CsCl-type TiRu (110), 13.1 Å thick film by DFT (PBE) => density of states within about 0.2 eV of the Fermi level 0.638 states/eV per atom
auricupride (Cu$_3$Au), neutral Cu antisite on the Au site (CuAu), 32-site supercell by DFT (PBE) => density of states within about 0.4 eV of the Fermi level 0.311 states/eV per atom